Calculations on monoclinic SnV4Se8 [C2/m] with r²SCAN yield a net magnetic moment μ of 0.00 μ_B/atom.